First-principles data

Task: estimate the DFT-r2SCAN result for CrPd4Cu3 in P4/mmm.
Answer: zz component of the Cr electric-field-gradient tensor in its principal axis system 1.31 ×10²¹ V/m², η<sub>Q</sub>(Cr) 0.03, abs(C<sub>Q</sub>) for Cr 4.75 MHz, frequency of the uppermost Cr NQR line 2.38 MHz, zz component of the Pd electric-field-gradient tensor in its principal axis system -3.23 ×10²¹ V/m² and η<sub>Q</sub>(Pd) 0.43

Q: What does r2SCAN shifted to the HSE06 gap give for sodium neptunium oxide (Na<sub>4</sub>NpO<sub>5</sub>) in I4/m?
A: The direct absorption edge (α = 1 μm⁻¹) is 5.05 eV, the computed onset–gap separation (E<sub>onset</sub> − E<sub>gap</sub>) is 0.89 eV, the direct absorption edge (α = 10 μm⁻¹) is 5.21 eV, the direct absorption coefficient at 589 nm is 0.00 per μm and the ideal solar conversion efficiency of a 0.5 micron thick PV cell without phonon-assisted absorption is 0.0 %.

Task: estimate the DFT-r2SCAN result for CaBi<sub>2</sub>TeO<sub>8</sub> in Cmmm.
Answer: worst-axis resistivity scaling figure of merit ρ<sub>0</sub> × λ 211 ×10⁻¹⁶ Ω m²

Task: estimate the r2SCAN+U result for MnZrO4 in P2/c.
Answer: linear pressure coefficient of E<sub>g</sub> 6.0 meV/GPa, computed band-gap deformation potential dE_g/d ln V -1.11 eV, computed change in the smallest direct energy gap per unit volumetric strain -2.13 eV, log-log slope of magnetic moment versus volume 0.38 and hydrostatic bulk modulus 184 GPa

Q: What does DFT-r2SCAN give for PdCrGeO<sub>6</sub> in P4<sub>2</sub>nm?
A: The computed energy gap is 0.56 eV.

Task: estimate the DFT-r2SCAN result for intermetallic SrCoIn<sub>4</sub> in Pmma.
Answer: zz component of the Sr electric-field-gradient tensor in its principal axis system -3.22 ×10²¹ V/m², η<sub>Q</sub>(Sr) 0.91, abs(C<sub>Q</sub>) for Sr 23.7 MHz, frequency of the uppermost Sr NQR line 3.68 MHz, zz component of the Co electric-field-gradient tensor in its principal axis system 1.20 ×10²¹ V/m² and η<sub>Q</sub>(Co) 0.39

Q: What does r2SCAN+rVV10 give for (SOF<sub>3</sub>)(AsF<sub>6</sub>) in Pnma?
A: The hole effective mass along the a axis is 11 m₀ and the m*<sub>h</sub>,b is 37 m₀.

Q: What does DFT-r2SCAN give for YFe<sub>2</sub>GeC in Cmcm?
A: The volume per atom is 14.2 A^3/atom.

Task: estimate the r2SCAN+rVV10 result for cesium rubidium magnesium iodide (Cs<sub>2</sub>RbMgI<sub>5</sub>) in Immm.
Answer: density of states effective mass for electrons 0.40 m₀, effective density of states for electrons at T = 300 K 6.5e+18 cm^-3, CB1–CB2 separation 0.39 eV, hole eff. mass 1.4 m₀, hole density-of-states effective mass 5.2 m₀ and effective density of states at the valence band edge at 300 K 3e+20 cm^-3

Q: What does DFT-r2SCAN give for barium palladium phosphide (BaPd<sub>2</sub>P<sub>4</sub>) in I4/mmm (remark: metallic, and in good metals electrons carry most of the heat)?
A: The electronic thermal conductivity from the Wiedemann–Franz law at 300 K is 15 W/m·K, the B/G ratio is 2.66, the longitudinal elastic wave velocity (v<sub>l</sub>) is 5.07 km s⁻¹, the shear-wave speed c<sub>s</sub> is 2.54 km s⁻¹, the mean sound speed is 2.85 km s⁻¹, the θ<sub>D</sub> is 312 K and the κ<sub>min</sub> is 0.77 W/m·K.

Q: What does DFT-r2SCAN give for potassium aurate(III) in Cmcm?
A: The abs(C<sub>Q</sub>) for O is 8.92 MHz and the frequency of the uppermost O NQR line is 2.62 MHz.

Task: estimate the r2SCAN+rVV10 result for Tl<sub>2</sub>GeCl<sub>2</sub>F<sub>4</sub> in C2/m.
Answer: Ge 4p orbital occupancy per atom 0.9, centre of gravity of the occupied Ge 4p states with respect to the top of the valence band -5.13 eV, Cl 3p orbital occupancy per atom 5.3, centre of gravity of the occupied Cl 3p states with respect to the top of the valence band -1.98 eV, F 2p orbital occupancy per atom 5.6 and centre of gravity of the occupied F 2p states with respect to the top of the valence band -3.53 eV

Q: What does DFT-r2SCAN give for lithium lutetium tungsten oxide (LiLuW<sub>2</sub>O<sub>8</sub>) in P2/c?
A: The zz component of the Li electric-field-gradient tensor in its principal axis system is 0.09 ×10²¹ V/m², the η<sub>Q</sub>(Li) is 0.83, the abs(C<sub>Q</sub>) for Li is 0.087 MHz, the frequency of the uppermost Li NQR line is 0.048 MHz, the zz component of the Lu electric-field-gradient tensor in its principal axis system is 12.6 ×10²¹ V/m² and the η<sub>Q</sub>(Lu) is 0.72.

Q: What does r2SCAN+rVV10 give for GeNb<sub>2</sub>Te<sub>4</sub> in P2<sub>1</sub>/c?
A: The C46 is 2.4 GPa.

Task: estimate the DFT-r2SCAN result for intermetallic Ca<sub>5</sub>PdGa<sub>2</sub> in I4/mcm.
Answer: interband imaginary permittivity ε″ at 0.5 eV 66, interband imaginary permittivity ε″ at 0.75 eV 45, interband imaginary permittivity ε″ at 1 eV 26, interband imaginary permittivity ε″ at 1.25 eV 20, interband imaginary permittivity ε″ at 1.5 eV 23 and interband imaginary permittivity ε″ at 2 eV 13

Task: estimate the DFT-r2SCAN result for C14 HfAl<sub>2</sub> in P6<sub>3</sub>/mmc.
Answer: lightness (L*) 79, CIELAB a* -1, color parameter b* 0.00 and C* 1

Task: estimate the DFT-r2SCAN result for intermetallic CoNi<sub>2</sub> in I4/mmm.
Answer: interband imaginary permittivity ε″ at 0.5 eV 67, interband imaginary permittivity ε″ at 0.75 eV 52, interband imaginary permittivity ε″ at 1 eV 35, interband imaginary permittivity ε″ at 1.25 eV 26, interband imaginary permittivity ε″ at 1.5 eV 25 and interband imaginary permittivity ε″ at 2 eV 23

Task: estimate the DFT-r2SCAN result for nickel zinc arsenide (Ni<sub>3</sub>Zn<sub>2</sub>As) in R-3m.
Answer: C11 207 GPa, C12 115 GPa, C13 121 GPa, C33 311 GPa, C44 64.3 GPa and C14 16.3 GPa

Q: What does r2SCAN+rVV10 give for IrTe<sub>2</sub>S<sub>6</sub> in C2/m?
A: The modulus of elasticity in shear is 14.8 GPa, the Young's modulus is 38.8 GPa, the Poisson ratio (ν) is 0.31, the calculated density is 5.18 g/cm³, the hydrostatic bulk modulus is 27.4 GPa and the universal anisotropy index A^U is 3.3.

Q: What does DFT-r2SCAN give for LuCr4Al8 in I4/mmm?
A: The C11 is 236 GPa, the C12 is 30.3 GPa, the C13 is 41.6 GPa, the C33 is 190 GPa, the C44 is 87.6 GPa and the C66 is 74.9 GPa.

Q: What does DFT-r2SCAN give for intermetallic AgAu<sub>2</sub>Zn<sub>2</sub> in C2/m?
A: The N(E<sub>F</sub>) is 0.23 per eV per atom.

Q: What does r2SCAN+rVV10 give for RbCaNpCl6 in P-31c?
A: The saturation magnetisation μ_0M_s is 0.16 T.

Q: What does DFT-r2SCAN give for Pd2AgGa2 in P4/mbm?
A: The E<sub>f</sub> is -0.47 eV atom⁻¹.

Q: What does DFT-r2SCAN give for CaGaO(BO<sub>3</sub>) in Ccc2?
A: The m<sub>e</sub>* is 0.52 m₀.

Task: estimate the DFT-r2SCAN result for ZrRhCuSi2 in I-4m2.
Answer: volume per atom 14.7 A^3/atom

Q: What does DFT-r2SCAN give for Ti<sub>8</sub>PdSi<sub>2</sub>Bi<sub>4</sub> in I-42m?
A: The total magnetic moment per atom is 0.00 μB per atom.

Q: What does DFT-r2SCAN give for Pb5Zr2Ti3O15 in Pmm2?
A: The linear pressure coefficient of E<sub>g</sub> is -17.1 meV/GPa, the computed band-gap deformation potential dE_g/d ln V is 1.36 eV, the computed change in the smallest direct energy gap per unit volumetric strain is 1.31 eV and the hydrostatic bulk modulus is 79.3 GPa.

Task: estimate the DFT-HSE06 result for indium orthovanadate in Cmcm.
Answer: computed smallest direct band-gap energy E<sub>g</sub>,dir 4.71 eV and computed band gap including spin-orbit coupling 4.71 eV

Task: estimate the r2SCAN+U result for TlAc2CoO6 in P4mm.
Answer: m<sub>h</sub> (∥ ab) 1.3 m₀ and hole effective mass along the c axis 24 m₀

Q: What does DFT-HSE06 give for magnesium chromium sulfide (MgCr<sub>5</sub>S<sub>8</sub>) in I-4m2?
A: The computed energy gap is 1.25 eV.

Q: What does r2SCAN shifted to the HSE06 gap give for Rb<sub>3</sub>HTe<sub>2</sub>O<sub>8</sub> in C2/m?
A: The direct absorption edge (α = 1 μm⁻¹) is 4.83 eV, the computed onset–gap separation (E<sub>onset</sub> − E<sub>gap</sub>) is 0.27 eV, the direct absorption edge (α = 10 μm⁻¹) is 5.33 eV, the direct absorption coefficient at 589 nm is 0.00 per μm and the ideal solar conversion efficiency of a 0.5 micron thick PV cell without phonon-assisted absorption is 0.0 %.

Q: What does r2SCAN+rVV10 give for scandium monotelluride in P4/nmm?
A: The DOS at the Fermi level (SOC included) is 0.61 per eV per atom.